DFT results

rhombohedral Ni₂CoAl₄ [R3̄m] by HSE → density of states within about 0.2 eV of the Fermi level 0.495 states/eV per atom
C7H8N4S [P21] by r2SCAN+D3(BJ) (remark: doubtful: two programs disagree under rVV10) → lattice constant a 4.286 Å